{"formula": "Mo-doped MgZnO2 (Pmc2₁), 6.25% Mo_Mg, 1.3×10²¹ cm⁻³", "case": "ordered alloy, periodic array of neutral dopants, at the undoped r2SCAN lattice, site symmetry 1, no spin-orbit coupling", "xc": "LAK on r2SCAN geometries", "remark": "not checked against measurements; another form is close in energy, and other methods may prefer it", "calculated mean energy of the second-lowest majority-spin Mo d gap level relative to the VBM [eV]": 2.74, "calculated bottom of the second-lowest majority-spin Mo d level in the gap (above the valence band edge) [eV]": 2.62, "calculated top of the second-lowest majority-spin Mo d level in the gap (above the valence band edge) [eV]": 2.98, "occupancy of the next-to-lowest majority-spin Mo d level within the gap [%]": 100, "share on Mo of the second-lowest majority-spin Mo d level in the gap [%]": 68}